DFT results

## antipolar orthorhombic (Pbca) HfO2 with Dy on 18.8% of the cation sites and compensating vacancies on 4.69% of the O sites, stress-free, one quasi-random Hf26Dy6O61 cell
DFT (PBEsol) results
remark: not checked against measurements; a more distorted form of the stress-free antipolar phase is lower
shortest edge of the pseudocubic cell: 5.072 Å
middle edge of the pseudocubic cell: 5.120 Å
longest edge of the pseudocubic cell: 5.242 Å

## amorphous In-Ga-Zn oxide (In:Ga:Zn = 1:1:2), In atom (neighbours O at 2.05, 2.09, 2.11, 2.14 and 2.18 Å; nearest metal Zn at 3.03 Å; 4.65 Å from the defect) at an O vacancy (charge +1; the missing O was bonded to 1 In and 2 Ga; nearest metals Ga at 1.8 Å, Ga at 1.8 Å, In at 2.3 Å, Zn at 3.1 Å and Ga at 3.4 Å)
LAK on r2SCAN geometries results
remark: not checked against measurements; a learned potential made the glass; the isotropic part lacks core polarization; this form is never the stable one in HSE06
isotropic ¹¹⁵In hyperfine coupling: 64.6 MHz
principal ¹¹⁵In hyperfine value (smallest in size): 60.2 MHz
principal ¹¹⁵In hyperfine value (middle in size): 61.3 MHz
principal ¹¹⁵In hyperfine value (largest in size): 72.3 MHz

## NiLaPO in P4/nmm, after r2SCAN structural relaxation
r2SCAN + Boltzmann transport with a constant mean free path results
remark: not checked against measurements
transverse orbital magnetoresistance Δρ/ρ (averaged over three axes, with field times mean free path at 100 T nm): 0.33 %
transverse orbital magnetoresistance Δρ/ρ (averaged over three axes, with field times mean free path at 1000 T nm): 26 %
longitudinal orbital magnetoresistance Δρ/ρ (averaged over three axes, with field times mean free path at 100 T nm): 0.15 %
longitudinal orbital magnetoresistance Δρ/ρ (averaged over three axes, with field times mean free path at 1000 T nm): 8.2 %

## nickel monoaluminide in Pm-3m, step running along the [001] direction on the (110) facet, vicinal (430), terrace width = 14.2 Å, step height = 1 layer, unreconstructed, minimum-energy edge termination (PBEsol, midpoint μ), CN_min = 8 (Al), Al excess vs bulk + terraces = 0.5 atoms/period
r2SCAN+rVV10 on rescaled PBEsol geometries results
remark: this method missed its lab check
step formation energy per period (chemical potentials midway between the pure elements' limits): 295 meV
step formation energy per length (chemical potentials midway between the pure elements' limits): 103.3 meV/Å
step formation energy per period (Ni-rich, at pure Ni's chemical potential): 640 meV
step formation energy per period (Al-rich, at pure Al's chemical potential): -49 meV

## titanium trialuminide in I4/mmm, vacancy-mediated sodium diffusion, substituting for Al, as a complex with a vacant Al site
optB86b-vdW on r2SCAN geometries results
remark: the same calculation in r2SCAN missed its lab check; an upper bound
activation energy of diffusion at a fixed vacancy concentration: 0.85 eV

## adsorbed CH3O on the Ni/Si-terminated (111) surface of NiSi, simulation cell of 1.16 nm² in the surface plane
rev-vdW-DF2 results
work function (0.9 per nm²): 4.67 eV
mean Bader charge per adsorbate (0.9 per nm²): -0.81 e
work function (2.6 per nm²): 4.26 eV
mean Bader charge per adsorbate (2.6 per nm²): -0.81 e
work function (4.3 per nm²): 3.79 eV
mean Bader charge per adsorbate (4.3 per nm²): -0.83 e

## Cu2As in P4/nmm, r2SCAN structure
HSE06 hybrid DFT results
product ρλ of resistivity and mean free path (constant mean free path, along a): 9.49 ×10⁻¹⁶ Ω m²
product ρλ of resistivity and mean free path (constant mean free path, along c): 14.2 ×10⁻¹⁶ Ω m²
product ρλ of resistivity and mean free path (constant mean free path, from the conductivity's mean over directions): 10.7 ×10⁻¹⁶ Ω m²

## monoclinic (P21/c) HfO2 with B on 6.25% of the cation sites and compensating vacancies on 1.56% of the O sites, stress-free, one quasi-random Hf30B2O63 cell
r2SCAN meta-GGA results
remark: not checked against measurements
mean optical permittivity: 4.40

## gas-phase reaction TiCl3 → TiCl2 + Cl
a collision-limit estimate on ωB97M-V//PBE0-D3(BJ) results
remark: not checked against measurements
log10 of an upper bound on the high-pressure rate constant in s⁻¹ (200 °C): -30.2
log10 of an upper bound on the high-pressure rate constant in s⁻¹ (300 °C): -22.0
log10 of an upper bound on the high-pressure rate constant in s⁻¹ (400 °C): -16.2

## substitutional Si on an In site with added H near the amorphous Al2O3/amorphous In3GaZn2O8 interface, at a depth of 2.3 Å in amorphous In3GaZn2O8 from interface 1
HSE06 hybrid DFT results
remark: one site in one model; includes a wider rearrangement of the stack; not checked against measurements
passivation reaction energy (negative if exothermic) exchanging atoms with H2 molecules (Fermi level at mid-gap of amorphous In3GaZn2O8): -1.99 eV

## interstitial H in amorphous In-Ga oxide (In:Ga = 1:2), 180-atom sample no. 6
HSE06 + transition-state theory with r2SCAN prefactors results
remark: a learned potential made the glass; the activation energy is too high, to judge by measurements
activation energy of the defect's diffusivity (charge +1, 100 to 400 °C): 1.16 eV
log10 of the diffusivity's Arrhenius prefactor in cm²/s (charge +1, 100 to 400 °C): -1.7

## gaseous BMeCl, name: chloro(methyl)boron
B2GP-PLYP-D3(BJ)//ωB97X-D3(BJ) results
remark: not checked against measurements
vertical ionization energy: 8.03 eV
vertical electron affinity: 0.14 eV
adiabatic electron affinity: 0.51 eV
anion vertical detachment energy: 1.05 eV

## Si0.5Ge0.5(100)-p(2×2) (bare surface, buckled dimers), SiCl4 adsorbed, lateral cell area: 1.22 nm²
transition-state theory on r2SCAN+rVV10 results
remark: not checked against measurements; one random arrangement of the alloy
Arrhenius activation energy of molecular desorption (250 °C): 0.34 eV
log10 of the prefactor of molecular desorption in s⁻¹ (250 °C): 15.6
log10 of the rate constant of molecular desorption in s⁻¹ (150 °C): 11.6
log10 of the rate constant of molecular desorption in s⁻¹ (250 °C): 12.3
log10 of the rate constant of molecular desorption in s⁻¹ (350 °C): 12.8

## 2D MoS2 (one monolayer thick) after uptake of 5.7 F atoms per nm², removal of one surface atom as MoF6(g), lateral cell area of 1.40 nm²
RPBE//r2SCAN+rVV10 results
remark: not checked against measurements; a rebuilt layer, which a real surface needn't reach; an upper bound; its electronic state is in doubt
removal energy (at the easiest site found, with any ligands taken from the surface): -1.67 eV

## alpha-germanium, diffusion of interstitial titanium, path: the lowest for long-range travel, charge +1
HSE06 hybrid DFT results
remark: the same calculation in r2SCAN missed its lab check
migration volume (positive if pressure raises the barrier): 11.0 Å³
slope of the migration barrier with tensile biaxial strain in the (001) plane (minimum over orientations): -65 meV/%
slope of the migration barrier with tensile biaxial strain in the (001) plane (maximum over orientations): -64 meV/%
slope of the migration barrier with tensile strain under uniaxial stress along [110] (minimum over orientations): -60 meV/%
slope of the migration barrier with tensile strain under uniaxial stress along [110] (maximum over orientations): -2 meV/%

## dimolybdenum nitride in I4_1/amd, freestanding 0.64-nm-thick (100)-oriented thin film, 3 ML thick
r2SCAN meta-GGA results
remark: not checked against measurements
excess energy over the bulk crystal (0 K): 0.475 eV/atom
excess energy per nominal surface area (0 K): 2.03 J/m²

## gas-phase dissociation pyrazine → C4H3N2 (SMILES [c]1cnccn1) + H
B2GP-PLYP-D3(BJ)//ωB97X-D3(BJ) results
remark: not checked against measurements
bond dissociation energy at 0 K: 4.55 eV

## hydroxylated α-Al2O3(0001) (15.3 bridging OH/nm²), Cl atom (in Cl2HSi; bonded to Si; accepting an H bond from O; one of 2 alike) of the adsorbed product of the step O-H* + SiHCl3 → O-SiHCl2* + HCl, adsorption density 0.73 nm⁻²
r2SCAN on r2SCAN+rVV10 geometries results
remark: the product may have lower forms
Bader charge of Cl (ground state): -0.77 e
Bader charge of Cl (with the core hole, counting its charge): 0.01 e
adsorbate's gain of Bader electrons with the core hole (which overstates the charge transfer): 0.14

## hydrogen-passivated Si(100)-2×1 surface with a single H on every dimer atom, I atom (in H2ISi; bonded to Si) of the adsorbed product of the step Si-H* + SiH2I2 → Si-SiH2I* + HI, adsorption density 0.85 nm⁻²
r2SCAN ΔSCF on r2SCAN+rVV10 geometries results
remark: not checked against measurements; the product may have lower forms
core-level I 3d5/2 binding-energy shift (relative to I bonded to Si in gaseous SiH2I2): -1.86 eV
initial-state part of the I 3d5/2 shift (relative to I bonded to Si in gaseous SiH2I2): -0.29 eV
final-state (screening) part of the I 3d5/2 shift (relative to I bonded to Si in gaseous SiH2I2): -1.57 eV

## non-crystalline In–Ga–Zn oxide with [In]:[Ga]:[Zn] = 5:1:3, In atom (bonded to 5 O; 2.69 Å from the defect) at an O vacancy (charge +2; the missing O was bonded to 3 In and 1 Zn; nearest metals In at 2.3 Å, In at 2.7 Å, Zn at 2.7 Å, In at 2.8 Å and In at 3.4 Å)
LAK on r2SCAN geometries results
remark: such values missed their lab check, which had only other elements; a learned potential made the glass; includes a lasting rearrangement of the glass
quadrupole coupling C_Q of ¹¹⁵In: -109 MHz

## a Si dangling bond (backed by two C and one N) near the interface of nitrided SiO2 on 4H-SiC(11-20), 0.6 Å into the 4H-SiC from interface 1, total charge 0, reaction: Si-H → bare Si + H on a nearby anion
HISS results
remark: one path at one site in one model; the products have a lower arrangement; the same calculation in HSE06 missed its lab check
reverse barrier: 0.88 eV
reaction energy (final less initial state): 2.30 eV

## Rh5B4 in P6_3/mmc, after r2SCAN structural relaxation
r2SCAN with spin–orbit coupling + Boltzmann transport with a constant mean free path results
remark: the same calculation in r2SCAN missed its lab check; a component's sign depends on the scattering that is assumed
ordinary weak-field Hall coefficient at 295 K (negative if electron-like) (field along a): 3.48 ×10⁻¹⁰ m³/C
ordinary weak-field Hall coefficient at 295 K (negative if electron-like) (field along c): 0.849 ×10⁻¹⁰ m³/C
ordinary weak-field Hall coefficient at 295 K (negative if electron-like) (averaged over directions): 2.60 ×10⁻¹⁰ m³/C

## single gas-phase pair of neutral He and Ta atoms, lowest-energy electronic state found
scalar-relativistic r2SCAN results
energy of the next electron configuration found above the lowest (0.1 Å apart): 0.97 eV
energy of the next electron configuration found above the lowest (0.3 Å apart): 0.76 eV
energy of the next electron configuration found above the lowest (0.35 Å apart): 0.45 eV
energy of the next electron configuration found above the lowest (0.4 Å apart): 0.12 eV
energy of the next electron configuration found above the lowest (0.45 Å apart): 0.20 eV
energy of the next electron configuration found above the lowest (0.5 Å apart): 0.46 eV

## surface step SiI2OH(ads) → SiI2(ads) + OH(ads) on CsCl-structured RuSi(110) with mixed Ru/Si termination
RPBE//rev-vdW-DF2 results
remark: the top lies below the separated reactants or products
activation barrier from the adsorbed reactant: 1.09 eV